Simulation summary

Formula	System	Theory	Remark	Result
a 6-layer stack of WSe2 in AbA BcB AbA BcB AbA BcB stacking	sites lettered from the bottom, anions in capitals	rev-vdW-DF2	not checked against measurements	E_v vs. top-surface vacuum level -5.101 eV; E_CBM − E_vac (top side) -4.063 eV
clean MgO(100)	surface O atom (bonded to 4 Mg, and to Si of the adsorbate; 0.5 Å above the adsorbate-free surface's top heavy atom) beside reacted SiMe3Cl (split into C3H9Si (on O) and Cl (on Mg)), adsorbed at a surface density of 0.71 × 10¹⁴ per cm²	HSE06 ΔSCF on r2SCAN+rVV10 geometries	its lab check passed, but had no case like this; other products may be lower	E_B(O 1s) (adsorbate-free surface E_vac = 0, calibrated to one experimental line) 535.73 eV; XPS chemical shift of O 1s from the substrate component 2.03 eV
InGaZnO4 (amorphous, quench rate = 3 K/ps)	Zn atom (bonded to 5 O; 2.37 Å from the defect) at interstitial H (charge +1; as a hydroxyl; nearest metals Zn at 2.4 Å, Zn at 2.4 Å, In at 2.5 Å, Ga at 2.6 Å and Ga at 2.9 Å)	DFT-r2SCAN	not checked against measurements; a learned potential made the glass; includes a lasting rearrangement of the glass; without the cell's charged background, about 0.2 eV higher per unit of positive charge; with the core hole its sign may differ	Zn 1s BE shift (initial state only) vs. mean Zn BE of the defect-free film -0.01 eV; Zn 1s binding energy shift in the initial-state approximation, relative to the same atom without the defect 0.10 eV
amorphous SiCN:H dielectric whose H atomic fraction is 39% (represented by Si36N22C28H54)	reaction Si-C + H2S → Si-SH + H-C of one molecule with one Si-C bond, at the top of the barrier for cleaving one typical 1.9 Å bond between the attacked Si center with 1 N and 3 C ligands and a leaving C connected to 1 H and 3 Si at 104, 110 and 121 degrees to that bond	r2SCAN+rVV10	the glass is a bond-switching model	magnitude of the imaginary frequency with all other glass atoms fixed 363 cm-1; distance between the attacked Si and the leaving C 2.30 Å; separation between the Si under attack and the incoming molecule's S 2.40 Å; separation between the incoming molecule's S and the transferred H 1.90 Å; d(C_leaving–H_transferred) 1.21 Å